Simulation summary

Calculations on W2GeSi3 [P21/m] with PET-OMAD-S (machine-learned potential) yield a bulk modulus K of 208 GPa. With PET-MAD-S 1.6 (machine-learned potential), we obtain for NaSnF2Cl [P21/m] a bulk modulus K of 28 GPa. With r2SCAN, we obtain for YLu2Au5 [#38] a bulk modulus K of 106 GPa. Calculations on AgCuF6 [#148] with SevenNet-0+D3(BJ) (machine-learned potential) yield a bulk modulus K of 24 GPa. Calculations on Hf3Mo2Pd [#65] with MACE-MPA-0 (machine-learned potential) yield a bulk modulus K of 156 GPa. With PET-MAD-S 1.6 (machine-learned potential), we obtain for Hf2Pt2GaBi [I-42d] a bulk modulus K of 132 GPa. With PBEsol, we obtain for K2TeI2Br2 [#69] a bulk modulus K of 11 GPa. With SevenNet-0 (machine-learned potential), we obtain for CrNi5C2N2 [Cm] (remark: doubtful: it relaxed to a cell whose proportions differ from the given one's by over 8%) a bulk modulus K of 166 GPa. Calculations on Ca4Zn3Sn [R-3m] with PBEsol yield a bulk modulus K of 38 GPa. Calculations on Sc5S6 [#12] with PBEsol yield a bulk modulus K of 88 GPa. With HSE06, we obtain for Ni3Fe3Cu2 [#65] a bulk modulus K of 97 GPa. With PET-OMat-S+D3(BJ) (machine-learned potential), we obtain for Ga6TeSe2S3 [#156] a bulk modulus K of 31 GPa. With PET-OMAD-S (machine-learned potential), we obtain for RuRhZnSn [#216] a bulk modulus K of 187 GPa. Calculations on Ni3CuAl3 [#160] with EAM (force field) (remark: doubtful: it relaxed to a cell whose proportions differ from the given one's by over 8%) yield a bulk modulus K of 68 GPa. Calculations on In2Al3P5 [C2] with r2SCAN yield a bulk modulus K of 81 GPa. Calculations on Ba2Sr4Te5S [#2] with MACE-MPA-0 (machine-learned potential) yield a bulk modulus K of 34 GPa. Calculations on SnZrPtSTe4Se [#8] with r2SCAN yield a bulk modulus K of 23 GPa. With HSE06, we obtain for NaLi2Rh3S6 [R-3] a bulk modulus K of 77 GPa. Calculations on LiBC [#187] with PBEsol yield a bulk modulus K of 156 GPa. Calculations on La2RhPtP2 [#187] with PBEsol yield a bulk modulus K of 127 GPa. Calculations on BaIrAl2In2 [#26] with PBEsol yield a bulk modulus K of 62 GPa. With PBEsol, we obtain for Hf5ZrZn2O2 [#38] a bulk modulus K of 157 GPa. With PBEsol, we obtain for NaLiTe [#129] a bulk modulus K of 25 GPa. Calculations on Sc2Ni3Zn [P63/mmc] with PBEsol yield a bulk modulus K of 140 GPa.